First-principles data

triclinic HfW3C4 (space group P-1), substitutional Zr on the W site (site 2 of 2), site fraction 1/12 by PBEsol (remark: doubtful: the cells may differ in a second way, such as a distortion that only some of them made, so their differences needn't come from the stated change) => DOS within ~0.4 eV of EF 0.310 states/eV per atom
trigonal In8Te3Se4S (space group P3m1), neutral vacant In site (site 3 of 8), 48-atom host supercell by r2SCAN+D3(BJ) (remark: doubtful: the moment doesn't fit the electron count, so bands are partly filled on this k-mesh) => net spin magnetisation per cell 0.556 μB, largest on-site spin moment 0.058 μB
monoclinic Y4SiSbTe2 (space group P2/m), substitutional P on the Te site (site 2 of 2), doped with 12.5% phosphorus by r2SCAN => DOS within ~0.4 eV of EF 0.236 states/eV per atom
orthorhombic Ti3Ru4Al (space group Pmmm) by PBEsol => Debye temperature (elastic) 499.9 K